Computed values

[HSE] CuRb₅O₂S in P4/mmm: calculated band gap = 2.36 eV
[r2SCAN+rVV10] LiOH·H2O in Cm: density = 1.57 g/cm³, energy above competing phases = 55 meV/atom, cohesive energy = 3.72 eV/atom [experiment: LiOH(H2O) (monoclinic, C2/m): density = 1.51 g/cm³]
[r²SCAN] Y₃Ca₂Si₃ in P6₃/mcm: volume = 25.5 Å³/atom
[HSE] Cu₄SiO₄ in I4̄m2: calculated least direct gap = 2.99 eV
[r²SCAN] GdLu2Co6 in P-1: volume = 15.1 Å³/atom
[r²SCAN] Ga₄CoLi₂ in P4/mmm: volume = 14.9 Å³/atom
[r2SCAN+U] MnCoKF₇ in C2/c: magnetic moment = 0.00 μB/atom
[r²SCAN] MoRhSi in Pnma: largest atomic moment = 0.55 μB, magnetisation = 0.00 T, size of the spin polarisation at Fermi level = 0.0 %, lead of parallel spins over the best other order = -7 meV per magnetic atom